LaNi₂P₂ (I4/mmm)
functional: PBEsol
Allen–Dynes logarithmic average frequency: 16.7 meV
product λ⟨ω²⟩ of EPC constant and mean square phonon frequency: 159 meV²

TcCo₄Sn₆ (I4̄2m)
functional: r2SCAN
computed electronic band gap: 0.00 eV

ZrRuZn₄ (Cmcm)
functional: r2SCAN
V/N: 15.6 Å³/atom

TiNbIr2 (I4/mmm)
functional: r2SCAN
remark: the magnetic order is undecided
magnetic moment per atom: 0.00 Bohr magnetons per atom

(0 0 1) SbAsS₃ surface (Pnma)
functional: r2SCAN+rVV10
surface energy σ: 0.19 J m-2

(1 1 1) Hf₃SnO₈ surface (P2)
functional: r2SCAN
surface energy σ: 1.46 J m-2

Al₂GeTe (I4̄2d)
functional: HSE06
computed electronic band gap: 1.63 eV

PbSb2O6 (P-31m), (0001) surface
functional: r2SCAN
remark: may be polar
surface energy σ: 1.51 J m-2

Fe₂O(SO₄)₂ (C2/m)
functional: PBEsol+DMFT at 600 K, paramagnetic
max. local √⟨m_z²⟩ (DMFT): 4.74 Bohr magnetons
largest long-lived local moment along one axis in paramagnetic DMFT: 4.72 Bohr magnetons
paramagnetic bandgap Eg calculated with DMFT: 4.32 eV

Ba₃Sr₄O₇ (C2/m)
functional: HSE06
V/N: 18.8 Å³/atom

TmCoSi2 (Cmcm)
functional: r2SCAN
V/N: 15.6 Å³/atom

perovskite DyVO₃
functional: r2SCAN+U
V/N: 11.2 Å³/atom

Hf₂Pt₃Cu (P4mm)
functional: r2SCAN
magnetic moment per atom: 0.00 Bohr magnetons per atom

Rb₂KAlO₃ (C2/m)
functional: r2SCAN
bulk modulus K: 43 GPa

(0 1 1) Sr₂MgP₂ surface (Cmc2₁)
functional: r2SCAN+rVV10
remark: may be polar
surface energy σ: 0.92 J m-2

GaCr₅Se₈ (C2/m)
functional: r2SCAN
bulk modulus K: 52 GPa